Calculated properties

| Compound | Space group | Theory | Result |
|---|---|---|---|
| Zr3Ni4Ge2Si2 | Immm | r2SCAN | interband ε2 (0.5 eV) 59; interband ε2 (0.75 eV) 32; interband ε2 (1 eV) 29; interband ε2 (1.25 eV) 28; interband ε2 (1.5 eV) 25; interband ε2 (2 eV) 20 |
| Ca2CuNiN2 | Pmmm | r2SCAN | interband ε2 (0.5 eV) 1.3; interband ε2 (0.75 eV) 1.6; interband ε2 (1 eV) 4.1; interband ε2 (1.25 eV) 4.0; interband ε2 (1.5 eV) 4.1; interband ε2 (2 eV) 4.6 |
| BaMg | Imma | r2SCAN | interband ε2 (0.5 eV) 46; interband ε2 (0.75 eV) 36; interband ε2 (1 eV) 26; interband ε2 (1.25 eV) 16; interband ε2 (1.5 eV) 13; interband ε2 (2 eV) 11 |
| SrIr | P63/mmc | r²SCAN+rVV10 | interband ε2 (3 eV) 8.2; interband ε2 (5 eV) 4.8 |
| NbPt8Ga2 | C2/m | r2SCAN | interband ε2 (0.5 eV) 85; interband ε2 (0.75 eV) 45; interband ε2 (1 eV) 36; interband ε2 (1.25 eV) 32; interband ε2 (1.5 eV) 31; interband ε2 (2 eV) 33 |
| Mg2Zn | Pnma | r2SCAN | interband ε2 (0.5 eV) 121; interband ε2 (0.75 eV) 87; interband ε2 (1 eV) 66; interband ε2 (1.25 eV) 54; interband ε2 (1.5 eV) 38; interband ε2 (2 eV) 19 |
| ZrIrZn2 | Pmmn | r2SCAN | interband ε2 (0.5 eV) 15; interband ε2 (0.75 eV) 12; interband ε2 (1 eV) 11; interband ε2 (1.25 eV) 13; interband ε2 (1.5 eV) 22; interband ε2 (2 eV) 24 |
| SrSbS3 | Pnma | r2SCAN | interband ε2 (0.5 eV) 16; interband ε2 (0.75 eV) 12; interband ε2 (1 eV) 4.9; interband ε2 (1.25 eV) 1.8; interband ε2 (1.5 eV) 5.0; interband ε2 (2 eV) 6.9 |